{"compound": "amorphous In-Zn oxide (In:Zn = 5:1)", "system": "In atom (bonded to 5 O; 2.47 Å from the defect) at interstitial H (charge +1; as a hydroxyl; nearest metals In at 2.5 Å, In at 2.6 Å, In at 2.7 Å, In at 2.8 Å and In at 3.2 Å)", "method": "HSE06 on r2SCAN geometries", "remark": "such values missed their lab check, which had only other elements; a learned potential made the glass", "C_Q (e²qQ/h) of ¹¹⁵In [MHz]": 312}
{"compound": "amorphous In-Ga-Zn oxide (In:Ga:Zn = 3:2:1)", "system": "In atom (neighbours O at 2.12, 2.13, 2.13, 2.17 and 2.18 Å; nearest metal Zn at 2.99 Å; 2.37 Å from the defect) at an O vacancy (charge +2; the missing O was bonded to 2 In and 1 Ga; nearest metals Ga at 2.1 Å, In at 2.4 Å, In at 2.4 Å, In at 3.5 Å and Ga at 3.7 Å)", "method": "r2SCAN", "remark": "such values missed their lab check, which had only other elements; a learned potential made the glass", "C_Q (e²qQ/h) of ¹¹⁵In [MHz]": 184, "quadrupolar asymmetry parameter ηQ": 0.66}
{"compound": "amorphous indium-gallium oxide (2:1 In:Ga)", "system": "In atom (bonded to 6 O; 3.16 Å from the defect) at an O vacancy holding one H (charge +1; as H on metal; the missing O was bonded to 2 In and 1 Ga; nearest metals Ga at 1.9 Å, In at 2.3 Å, In at 2.6 Å, In at 3.2 Å and In at 3.4 Å)", "method": "HSE06 on r2SCAN geometries", "remark": "such values missed their lab check, which had only other elements; a learned potential made the glass", "C_Q (e²qQ/h) of ¹¹⁵In [MHz]": 317}